Simulation summary

0°-aligned WSe2 bilayer undergoing interlayer slip from AbA-BcB to AbA-CaC stacking, biaxial strain of +2%, stacking sequence read from the bottom up, capital letters denote anions
functional: DFT-LDA
remark: not checked against measurements; the LDA lacks long-range dispersion
interlayer binding energy: 12.87 meV/Å^2

multilayer MoS2 with 6 layers in AbA–BcB–AbA–BcB–AbA–BcB registry, sites labeled bottom to top, uppercase for anions and lowercase for cations
functional: r2SCAN+rVV10
remark: not checked against measurements
areal binding energy per interlayer interface: 22.17 meV/Å^2

4-layer stack of BN in Ab Ca Ab Ba stacking, sites labeled bottom to top, uppercase for anions and lowercase for cations
functional: r2SCAN+rVV10
remark: not checked against measurements
areal binding energy per interlayer interface: 21.18 meV/Å^2
electrostatic potential of the top vacuum region relative to the bottom one: 4.0 mV
vertical 2D polarization (up is positive): 0.035 pC/m

0°-aligned WS2 bilayer undergoing interlayer slip from AbA-BcB to AbA-CaC stacking, biaxial strain of -2%, stacking sequence read from the bottom up, capital letters denote anions
functional: rev-vdW-DF2
remark: not checked against measurements; sensitive to the choice of valence shells
interlayer binding energy: 22.63 meV/Å^2
interlayer slip barrier: 14.11 meV per unit cell
activation energy per unit area for layer sliding: 1.688 meV/Å^2
peak shear stress between the layers: 477 MPa